Computed values

compound, space group, method, result
LiScGeO4, Pnma, the RPA on formation and cohesion (on PBEsol's orbitals), atomisation energy per atom within the random phase approximation (RPA) 5.32 eV/atom; energy of formation from the elements within the RPA -2.69 eV/atom
Sc2SnC, P63/mmc, the RPA on formation and cohesion (on PBEsol's orbitals), atomisation energy per atom within the random phase approximation (RPA) 5.12 eV/atom